When cubic V2WRu in Fm-3m, #225 is calculated with r2SCAN meta-GGA, the modulus of rigidity is 128 GPa, the E is 332 GPa, the Poisson's ratio (μ) is 0.29, the density is 11.6 g/cm3, the bulk modulus of elasticity is 269 GPa and the A^U is 0.32.